DFT-r2SCAN predicts that orthorhombic Y2Ir3Pd2B4 [Fmmm] has a B 2p electron count per atom (filled states) of 2.5 and a band center ε_2p − EF of occupied B states of -4.77 eV. r2SCAN with spin–orbit coupling gives trigonal CeTh2O6 [P-3m1] a SOC-induced valence-band spin splitting of 0.00 meV, a valence-band spin-splitting strength αv of 0.00 eV Å, a spin-orbit-induced spin splitting in the conduction band of 0.00 meV and a conduction band spin splitting parameter αc of 0.00 eV Å. r2SCAN+rVV10 gives orthorhombic SnSb3 [Pmm2] an average volume per atom of 29.4 Å^3/atom. DFT-r2SCAN gives YMg2Au [F-43m] a plasma energy ħω_p of 3.42 eV, a vF,rms of 4.78 ×10⁵ m/s and a product of electrical resistivity ρ and carrier mean free path λ of 22.0 ×10⁻¹⁶ Ω m². DFT-r2SCAN gives Ni2VAl [Fm-3m] a Ni 3d PDOS at EF (states/eV/Ni atom) of 0.65, a V 3d PDOS at EF (states/eV/V atom) of 1.41 and an Al 3p PDOS at EF (states/eV/Al atom) of 0.21. r2SCAN+rVV10 gives rhombohedral Na2InPuI6 [R3] an electron effective mass for density of states calculations of 11 m_e, a conduction band effective density of states Nc at 300 K of 9.3e+20 cm⁻³, a ΔE to next CB (same spin) of 0.00 eV, an E_CBM(opposite spin) − E_CBM of 1.72 eV, an effective mass of holes of 1.7 m_e and a density of states effective mass of holes of 2.0 m_e. DFT-r2SCAN gives monoclinic FrIn5S8 [C2/m] an electron band mass of 0.21 m_e. r2SCAN+rVV10 shifted to the HSE06 gap gives monoclinic Cs2Bi2PuS6 [C2/m] a computed onset energy in excess of the band gap Eg of 0.49 eV, an E_onset (direct absorption, α = 10/μm) of 3.71 eV, a direct-transition absorption coefficient α(589 nm) of 2.6 per μm and a maximum theoretical PV efficiency for a 0.5-micrometer-thick absorber (direct absorption only) of 17.2 %. DFT-r2SCAN predicts that tetragonal SrGeO4H2 [I-42d] has a Ge 4s electron count per atom (filled states) of 0.6, a Ge 4s-band center vs. VBM (occupied states) of -6.43 eV, a Ge 4p electron count per atom (filled states) of 1.0, a Ge 4p-band center vs. VBM (occupied states) of -3.27 eV, an O 2p electron count per atom (filled states) of 5.1 and an O 2p-band center vs. VBM (occupied states) of -1.75 eV. r2SCAN+rVV10 gives monoclinic C6H2BrF3 [Pc] an electron band mass of 6.60 m_e. DFT-r2SCAN predicts that cubic MoCr10C3 [Fm-3m] has a largest spin magnetic moment in an atom-centered sphere of 2.14 μ_B. r2SCAN+rVV10 gives Cu3Pt3Te8 [R-3m] an ε1 at 633 nm of 2.3 and an Im(ε) at 633 nm of 17. DFT-r2SCAN predicts that carlfriesite (CaTe3O8) has an electron band mass of 0.56 m_e. DFT-HSE06 gives Li2MnV(PO4)2F2 [P-1] a computed minimum vertical gap between the valence and conduction bands of 2.55 eV. r2SCAN+U shifted to the HSE06 gap gives orthorhombic CsCe2Br7 [Pnma] a long-wavelength refractive index of 1.74, an electronic contribution to the dielectric constant of 3.02, an index of refraction at 589 nm of 1.76, a birefringence in the long-wavelength limit of 0.031, a Δn(589 nm) of 0.034 and a constringence of 42. DFT-r2SCAN predicts that hexagonal Sc2GeTe [P63/mmc] has an elastic tensor component C11 of 125 GPa, an elastic tensor component C12 of 44.7 GPa, an elastic tensor component C13 of 48.3 GPa, an elastic tensor component C33 of 128 GPa and an elastic tensor component C44 of 58.7 GPa. DFT-r2SCAN predicts that orthorhombic Ba3Ag4Ga4 [Immm] has a ρλ figure of merit along the worst transport axis of 33.9 ×10⁻¹⁶ Ω m². DFT-r2SCAN gives monoclinic Hf2ZrBi [P21/m] a D(EF) with spin-orbit interaction of 0.82 per eV per atom. DFT-r2SCAN predicts that Sc2Zn3 [Cmcm] has a K0 of 82 GPa. DFT-r2SCAN predicts that Ca2AuZn4Ga3 [P-4m2] has a Ca 3d PDOS at EF (states/eV/Ca atom) of 0.45, an Au 5d PDOS at EF (states/eV/Au atom) of 0.11, a Zn 3d PDOS at EF (states/eV/Zn atom) of 0.014, a Ga 4s PDOS at EF (states/eV/Ga atom) of 0.037 and a Ga 4p PDOS at EF (states/eV/Ga atom) of 0.61. DFT-HSE06 predicts that hexagonal Co(OH)Cl [P63mc] has a computed minimum vertical gap between the valence and conduction bands of 4.56 eV. r2SCAN+U gives Sr3YFeO6 [R-3c] a modulus of rigidity (G) of 64.5 GPa, an elastic modulus of 162 GPa, a Poisson ratio of 0.26, a mass density of 5.30 g/cc, a K of 111 GPa and a universal anisotropic index of 0.45. DFT-r2SCAN predicts that SmRe2 [P63/mmc] has a Sm 5d electron count per atom (filled states) of 2.3, a band center ε_5d − EF of occupied Sm states of -2.40 eV, a Re 5d electron count per atom (filled states) of 5.9 and a band center ε_5d − EF of occupied Re states of -2.66 eV. DFT-r2SCAN gives tetragonal BaMg2AuGa [I4mm] (remark: metallic, and in good metals electrons carry most of the heat) a K/μ of 3.16, a longitudinal wave velocity of 3.32 km s⁻¹, a transverse wave speed cT of 1.57 km s⁻¹, a Debye sound velocity vD of 1.76 km s⁻¹, a characteristic Debye temperature Θ of 178 K and a theoretical minimum κL of 0.41 W/(m·K). DFT-r2SCAN predicts that Y10Si3Sb3 [P-62m] has a density of states at the Fermi level of 0.62 per eV per atom. DFT-HSE06 predicts that orthorhombic Cs2ZnSn [Cmcm] has a computed energy gap of 1.06 eV. r2SCAN shifted to the HSE06 gap predicts that K2Au(IO3)5 [Cmc21] has a refractive index na at 589 nm of 2.19, a refractive index for 589 nm light polarised parallel to the b-axis of 2.08 and a refractive index along the c axis at 589 nm of 1.94. DFT-r2SCAN gives tetragonal SrAl4 [I4/mmm] an unscreened Drude plasma frequency ħω_p of 4.39 eV, a lowest principal unscreened plasma frequency of 2.45 eV, a ħω of the lowest plasmon of 12.86 eV, a percentage of solar radiation absorbed by an opaque slab of 40 %, a luminous transmittance T_lum for a 10 nm thin film of 13 % and an energy width ΔE of the hyperbolic window of 0.27 eV. DFT-r2SCAN predicts that tetragonal LaFeRhGe2 [I-4m2] has a modulus of rigidity (G) of 42.4 GPa, an elastic modulus of 113 GPa, a Poisson ratio of 0.33, a mass density of 7.91 g/cc, a K of 111 GPa and a universal anisotropic index of 0.61. DFT-r2SCAN predicts that monoclinic Ca3PtSi3 [C2/m] has an elastic tensor component C46 of 11.6 GPa. DFT-r2SCAN predicts that orthorhombic KLiBaF4 [Cmcm] has an average volume per atom of 14.9 Å^3/atom. DFT-r2SCAN gives Sc6Sn2P [P-62m] an interband contribution to ε2 at 0.5 eV of 46, an interband contribution to ε2 at 0.75 eV of 30, an interband contribution to ε2 at 1 eV of 17, an interband contribution to ε2 at 1.25 eV of 21, an interband contribution to ε2 at 1.5 eV of 20 and an interband contribution to ε2 at 2 eV of 17.